MoSi3C4 (Cm) by HSE06 => average DOS within approximately ±0.2 eV of the Fermi level 0.107 states/eV per atom
HgZnTe2 (P3m1) by PET-OMAD-S (machine-learned potential) (remark: without LO-TO splitting) => highest optical phonon frequency at Γ 182 cm-1
Nb2Ru (P-3m1) by r2SCAN+rVV10 => E_form -0.3 eV atom⁻¹
intermetallic TiZn2Al (P4/mmm, tetragonal) by r2SCAN => E_form -0.4 eV atom⁻¹
rhombohedral InSe by vdW-DF2 => lowest optical phonon frequency at Γ (imaginary shown as negative) 36.50 cm-1
ordered Sn0.5Si0.5Pb (R3m, rhombohedral) by HSE06 => average DOS within approximately ±0.4 eV of the Fermi level 0.126 states/eV per atom
Ca4Pd4MgZn (C2/m) by HSE06 => average DOS within approximately ±0.2 eV of the Fermi level 0.323 states/eV per atom
Ru2Pd4NiPtGe4 (I-42m, tetragonal) by PBEsol => cell volume per atom 15 Å3/atom